DFT results

| Crystal | Theory | Mo–F bond distance (reacting bond, first reactant) [angstrom] | Mayer bond order of the reacting Mo-F bond in the first reactant | Hirshfeld atomic charge on molybdenum in reactant 1 [e] | Reacting H-O bond distance in reactant 2 [angstrom] | Mayer bond order (MBO) of the reactive H–O bond in the second reactant |
|---|---|---|---|---|---|---|
| protonolysis reaction MoF$_5$ + CH$_3$CH(CH$_3$)OH → Mo(CH$_3$CH(CH$_3$)O)F$_4$ + HF in the gas phase | ωB97X-D3(BJ) | 1.81 | 0.96 | 1.08 | 0.96 | 0.98 |